Computed values

1. amorphous phase of SiO<sub>2</sub>, one H2 molecule, at one cell's bottleneck, in a ring of 9 Si and 9 O atoms, centred 2.6 Å from the nearest atom of the undisturbed glass, closest contact H to O 2.39 Å: rev-vdW-DF2 on r²SCAN+rVV10 geometries (remark: not checked against measurements; a learned potential made the glass; one of the path's saddles is unconfirmed, so the barrier may be too low) bottleneck energy of the easiest permeation path through the glass, relative to the permeant in vacuum 0.01 eV, bottleneck energy of the easiest diffusion path through the glass, relative to the most stable site 0.13 eV